Calculated properties

We ran DFT (LDA) on Si₃Ni₂ in I4/mmm (remark: doubtful: it includes the strain energy of another functional's geometry) and found that its formation energy is -0.24 eV atom⁻¹.

We ran HSE12 on Cs2SrPbBi2 in P-4m2 and found that its lowest zone-center optical phonon frequency (negative if imaginary) is 20.24 cm-1.

When AgSnSb in F-43m is calculated with DFT (r2SCAN), the atomic volume is 26.3 Å^3/atom.

We ran PET-OMAD-S (machine-learned potential) on BaPdCdGa in R3m and found that its lowest zone-center optical phonon frequency (negative if imaginary) is 61.67 cm-1.

When In₄NAs₃ in Amm2 is calculated with DFT (LDA), the electronic density of states near the Fermi level (within about 0.2 eV) is 0.166 states/eV per atom.

We ran WC on MgIn2SnN4 in I-42m and found that its theoretical direct gap Eg,dir is 0.271 eV.

When LiPdP in F4̄3m is calculated with DFT (r2SCAN), the λe-ph is 0.730 and the mean free path le of conduction electrons at 300 K is 4.779 nm.

When CaTi2S5 in C2 is calculated with MACE-MPA-0 (machine-learned potential), the formation energy is -1.33 eV atom⁻¹.

When Ti8CuAgZn2 in I4/mmm is calculated with DFT (PBEsol), the atomic volume is 15.7 Å^3/atom.

We ran SevenNet-l3i5 (machine-learned potential) on V₄GaPb in P4/mmm and found that its lowest zone-center optical phonon frequency (negative if imaginary) is 73.68 cm-1.

When Nb₅Mo₃C₄ in Cm is calculated with HSE03, the electronic density of states near the Fermi level (within about 0.4 eV) is 0.348 states/eV per atom and the mixing energy relative to Mo₂C and Nb₂C in the P3̄m1 structure is -24.82 meV atom⁻¹.

We ran TASK on KMgN3O6 in R3 (remark: doubtful) and found that its effective mass of electrons is 5.05 m_0.